Calculated properties

aqueous conversion of [Co(C6H6O7)(H2O)3]⁺ (octahedral, singlet, ligand bound by 1 alcohol OH and 2 carboxyl O, protonated at carboxyl O and coordinated alcohol O) to [Co(C6H7O7)(OH)(H2O)2]⁺ (octahedral, quintet, ligand bound by 1 alcohol OH and 2 carboxyl O, protonated at carboxyl O ×2 and coordinated alcohol O), balanced by liquid water; ligand, in any protonation state: citrate
functional: LC-ωPBE-D3(BJ)/SMD//B3LYP-D4 with no outer waters
remark: not checked against measurements; a species may have a lower form
standard Gibbs energy difference (products − reactants) at 25 °C: 59.1 kJ mol⁻¹

aqueous conversion of [Cu(NH3)5(H2O)]³⁺ (octahedral, triplet) to [Cu(NH3)5]³⁺ (square pyramidal, singlet), water in the balanced reaction taken as liquid
functional: ωB97M-V/SMD//B3LYP-D4 with 12 explicit outer waters and a learned potential's vibrations
remark: not checked against measurements; unsure by about 10 kJ/mol
standard Gibbs energy difference (products − reactants) at 25 °C: 6.0 kJ mol⁻¹

aqueous conversion of [Ce(C2H5O7P2)(H2O)6] (dodecahedral, doublet, ligand bound by 2 phosphoryl O, protonated at alcohol O and phosphoryl O) to [Ce(C2H5O7P2)(H2O)7] (capped square antiprismatic, doublet, ligand bound by 2 phosphoryl O, protonated at alcohol O and phosphoryl O), balanced by liquid water; ligand, in any protonation state: 1-hydroxyethane-1,1-diphosphonate
functional: LC-ωPBE-D3(BJ)/SMD//B3LYP-D4 with no outer waters
remark: not checked against measurements
standard Gibbs energy difference (products − reactants) at 25 °C: 23.0 kJ mol⁻¹

aqueous conversion of [Mn(NO3)2(H2O)4] (pentagonal bipyramidal, sextet, ligand bound by 3 O) to [Mn(NO3)2(H2O)2] (octahedral, sextet, ligand bound by 4 O), balanced by liquid water; ligand, in any protonation state: nitrate
functional: LC-ωPBE-D3(BJ)/SMD//B3LYP-D4 with no outer waters
remark: not checked against measurements
standard Gibbs energy difference (products − reactants) at 25 °C: 0.5 kJ mol⁻¹

aqueous conversion of [Ge(H2PO4)(OH)(H2O)] (trigonal pyramidal, singlet, ligand bound by 1 phosphoryl O, protonated at phosphoryl O ×2) to [Ge(H2PO4)(OH)(H2O)2] (seesaw, singlet, ligand bound by 1 phosphoryl O, protonated at phosphoryl O ×2), balanced by liquid water; ligand, in any protonation state: phosphate
functional: LC-ωPBE-D3(BJ)/SMD//B3LYP-D4 with no outer waters
remark: not checked against measurements
standard Gibbs energy difference (products − reactants) at 25 °C: 18.8 kJ mol⁻¹

the aqueous conversion of [Ni(CH2N5)2(OH)(H2O)3]⁻ (octahedral, triplet, ligand bound by 2 ring N) to [Ni(CH2N5)2(OH)(H2O)2]⁻ (square pyramidal, triplet, ligand bound by 2 ring N), balanced by liquid water; ligand, in any protonation state: 5-aminotetrazolate
functional: ωB97M-V/SMD//B3LYP-D4 with no outer waters
remark: not checked against measurements; a species may have a lower form
standard Gibbs energy difference (products − reactants) at 25 °C: 0.4 kJ mol⁻¹

aqueous conversion of [Co(C2H6NO)(H2O)4]²⁺ (octahedral, singlet, ligand bound by 1 alcohol O and 1 amine N) to [Co(C2H7NO)(OH)(H2O)3]²⁺ (octahedral, quintet, ligand bound by 1 alcohol OH and 1 amine N, protonated at coordinated alcohol O), balanced by liquid water; ligand, in any protonation state: ethanolamine
functional: r²SCAN-D4/SMD//B3LYP-D4 with no outer waters
remark: not checked against measurements
standard Gibbs energy difference (products − reactants) at 25 °C: 35.6 kJ mol⁻¹

aqueous conversion of [Ti(C5H7O2)2(H2O)2]²⁺ (octahedral, singlet, ligand bound by 4 carbonyl O) to [Ti(C5H7O2)(C5H8O2)(OH)(H2O)]²⁺ (octahedral, singlet, ligand bound by 4 carbonyl O, protonated at C), balanced by liquid water; ligand, in any protonation state: acetylacetonate
functional: LC-ωPBE-D3(BJ)/SMD//B3LYP-D4 with no outer waters
remark: not checked against measurements
standard Gibbs energy difference (products − reactants) at 25 °C: -15.2 kJ mol⁻¹

the aqueous conversion of [Hf(C6H4O2)(OH)(H2O)4]⁺ (pentagonal bipyramidal, singlet, ligand bound by 2 phenolic O) to [Hf(C6H4O2)(OH)(H2O)5]⁺ (dodecahedral, singlet, ligand bound by 2 phenolic O), balanced by liquid water; ligand, in any protonation state: catecholate
functional: ωB97M-V/SMD//B3LYP-D4 with 12 explicit outer waters and a learned potential's vibrations
remark: not checked against measurements; unsure by about 10 kJ/mol
standard Gibbs energy difference (products − reactants) at 25 °C: 13.0 kJ mol⁻¹

aqueous conversion of [Ru(C2H3O2)2(OH)(H2O)3] (octahedral, doublet, ligand bound by 2 carboxyl O) to [Ru(C2H3O2)2(OH)(H2O)] (octahedral, doublet, ligand bound by 4 carboxyl O), balanced by liquid water; ligand, in any protonation state: acetate
functional: PBE0-D3(BJ)/SMD//B3LYP-D4 with no outer waters
remark: not checked against measurements
standard Gibbs energy difference (products − reactants) at 25 °C: 19.7 kJ mol⁻¹

aqueous conversion of [TeF3(OH)2]⁻ (distorted square pyramidal, singlet) to [TeOF3]⁻ (seesaw, singlet), water in the balanced reaction taken as liquid
functional: PBE0-D3(BJ)/SMD//B3LYP-D4 with no outer waters
remark: not checked against measurements
standard Gibbs energy difference (products − reactants) at 25 °C: 2.5 kJ mol⁻¹

aqueous conversion of [Te(H2PO4)(OH)3] (seesaw, singlet, ligand bound by 1 phosphoryl O, protonated at phosphoryl O ×2) to [Te(H2PO4)(OH)3(H2O)] (square pyramidal, singlet, ligand bound by 1 phosphoryl O, protonated at phosphoryl O ×2), balanced by liquid water; ligand, in any protonation state: phosphate
functional: PBE0-D3(BJ)/SMD//B3LYP-D4 with no outer waters
remark: not checked against measurements
standard Gibbs energy difference (products − reactants) at 25 °C: 8.1 kJ mol⁻¹